According to r²SCAN, triclinic Mn$_{8}$WZr$_{3}$ [No. 1] has an average Bader charge of Zr of 1.28 e, an average Bader charge of W of -0.61 e and an average Bader charge of Mn of -0.40 e.
At the r²SCAN level, double perovskite ReZnBa$_{2}$O$_{6}$ shows an average Bader charge of Ba of 1.60 e, an average Bader charge of Zn of 1.41 e, an average Bader charge of Re of 2.78 e and an average Bader charge of O of -1.23 e.
At the r²SCAN level, monoclinic PuU$_{2}$Ca$_{3}$N$_{6}$ [No. 12] shows an average Bader charge of Ca of 1.44 e, an average Bader charge of U of 2.20 e, an average Bader charge of Pu of 1.80 e and an average Bader charge of N of -1.76 e.
According to r²SCAN, hexagonal Ga$_{3}$NiCa$_{2}$ [No. 194] has an average Bader charge of Ca of 1.29 e, an average Bader charge of Ni of -0.71 e and an average Bader charge of Ga of -0.63 e.
According to r²SCAN, Sc2ZnGa3 [P3m1] has an average Bader charge of Sc of 1.44 e, an average Bader charge of Zn of -0.56 e and an average Bader charge of Ga of -0.77 e.
At the r²SCAN+rVV10 level, Fr2NaScCl6 [Fm-3m] shows an average Bader charge of Fr of 0.89 e, an average Bader charge of Na of 0.89 e, an average Bader charge of Sc of 2.02 e and an average Bader charge of Cl of -0.78 e.
According to r²SCAN, tetragonal InZn$_{2}$Mg [No. 123] has an average Bader charge of Mg of 1.56 e, an average Bader charge of Zn of -0.50 e and an average Bader charge of In of -0.55 e.
According to r²SCAN+U, monoclinic GdCeCl$_{3}$ [No. 12] has an average Bader charge of Ce of 0.99 e, an average Bader charge of Gd of 1.33 e and an average Bader charge of Cl of -0.77 e.